First-principles data

| compound | space group | case | theory | remark | result |
|---|---|---|---|---|---|
| Mo₂WN₃ | Cmc2₁ | at a pressure of 7.5 GPa | r2SCAN | - | N(E) within ~0.4 eV of E_F 0.436 states/eV per atom |
| Hf3Zr5N8 | P-6m2 | -1.5% uniaxial strain along [0001] | LDA | - | N(E) within ~0.4 eV of E_F 0.231 states/eV per atom; total energy per atom referenced to zero strain 4.361 meV/atom; σ_uniaxial (tensile > 0) -7.987 GPa |
| Ge₃As₄ | P6₃/m | - | MS2 | doubtful | N(E) within ~0.4 eV of E_F 0.229 states/eV per atom |
| HfTi3N4 | C2/m | - | WC | - | N(E) within ~0.4 eV of E_F 0.393 states/eV per atom |
| NiCo₂TiSi₂ | Pmc2₁ | +1.5% strain applied along the [100] axis | PBEsol | - | N(E) within ~0.4 eV of E_F 0.696 states/eV per atom; total energy per atom referenced to zero strain 1.211 meV/atom; σ_uniaxial (tensile > 0) 2.301 GPa |
| MoTiNb₂S₈ | Cm | - | AM05 | - | N(E) within ~0.4 eV of E_F 0.369 states/eV per atom |
| Ti₁₁MgSi₈ | P4/m | +1.6% (001) biaxial strain | WC | - | N(E) within ~0.4 eV of E_F 0.747 states/eV per atom |
| CrPt2B3 | Amm2 | on the lattice of CrNi2B3 | PBEsol | - | N(E) within ~0.4 eV of E_F 0.450 states/eV per atom |
| Pt₈GeSi₇ | Pm | +1.5% (100) biaxial strain | PBEsol | - | N(E) within ~0.4 eV of E_F 0.262 states/eV per atom; total energy per atom referenced to zero strain 5.961 meV/atom; average in-plane stress (tensile positive) 4.089 GPa |
| Nb2TiVSe8 | C2/m | +0.75% biaxial strain in the (001) plane | PBEsol | - | N(E) within ~0.4 eV of E_F 0.599 states/eV per atom; spin polarisation in the vicinity of the Fermi level 27.88 %; largest single-site spin moment (m_max) 1.376 μ_B; total energy per atom referenced to zero strain 0.788 meV/atom; average in-plane stress (tensile positive) 0.970 GPa |
| HfZrTi2N4 | Cmme | - | LAK | - | N(E) within ~0.4 eV of E_F 0.378 states/eV per atom |
| In₄Cu₇Ni | P-3m1 | - | AM05 | - | N(E) within ~0.4 eV of E_F 0.263 states/eV per atom |
| Hf₇CN₆ | R-3m | +2% (0001) biaxial strain | vdW-DF | - | N(E) within ~0.4 eV of E_F 0.290 states/eV per atom |
| Ru₃CaSr₂O₉ | P4/mmm | - | r2SCAN+D3(BJ)-ATM | - | N(E) within ~0.4 eV of E_F 0.265 states/eV per atom; spin polarisation in the vicinity of the Fermi level -60.44 %; largest single-site spin moment (m_max) 1.145 μ_B |
| WHfS4 | P-3m1 | - | SCAN | - | N(E) within ~0.4 eV of E_F 0.107 states/eV per atom |
| Co₈NbTa₂Ti | P3m1 | - | revTPSS | - | N(E) within ~0.4 eV of E_F 1.361 states/eV per atom; spin polarisation in the vicinity of the Fermi level -11.58 %; largest single-site spin moment (m_max) 0.913 μ_B |